DFT results

hybrid DFT (HSE06) run on Pb2CdBi2 (space group I4/mmm, tetragonal) (remark: doubtful: it relaxed to a cell whose proportions differ from the given one's by over 8%; without LO-TO splitting) finished: highest Γ-point phonon frequency = 98 cm^-1
PET-OMat-S (machine-learned potential) run on In4BP2Sb3 (space group C2, monoclinic) (remark: without LO-TO splitting) finished: highest Γ-point phonon frequency = 390 cm^-1
DFT-PBEsol run on Mo8Cr (space group I4/mmm) finished: density of states within about 0.2 eV of the Fermi energy = 0.629 states/eV per atom
DFT-PBEsol run on RuPt4NiGe4 (space group Amm2) finished: lowest optical-branch frequency at the BZ center (negative for an imaginary mode) = 71.01 cm^-1